At the PBEsol on HSE06 geometries level, C on N's site in wurtzite AlN [P63mc] (charge 0, spin 1/2, about Cs symmetry, nucleus: Al with 4 N at 1.89 to 1.91 Å, 2.98 Å from the atom with the most spin) (remark: the isotropic part lacks core polarization) shows an isotropic ²⁷Al hyperfine coupling a of 6.24 MHz and an axial ²⁷Al hyperfine coupling b (A∥ = a + 2b) of 0.43 MHz.
At the DD-PBE0 on HSE06 geometries level, As incorporated on the Al sublattice in α-aluminum(III) oxide [R3̄c, No. 167] (charge -1, spin 1/2, about C3 symmetry, nucleus: Al with 6 O at 1.85 to 1.99 Å, 4.63 Å from the atom with the most spin, mean of 3 alike) (remark: the isotropic part lacks core polarization) shows an isotropic ²⁷Al hyperfine coupling a of 2.68 MHz and an axial ²⁷Al hyperfine coupling b (A∥ = a + 2b) of 0.39 MHz.